Formula, Symmetry, Case, Functional, Result
tetragonal rutile vanadium(IV) oxide (100) surface, -, 11.3 Å thin film, PBE, density of states within about 0.2 eV of the Fermi level 0.429 states/eV per atom; spin polarisation near the Fermi level 98.09 %; largest spin moment on one atom 1.260 μB
CdO, F-43m, "(110) surface, 14.2 Å film", PBE, ionization energy 5.66 eV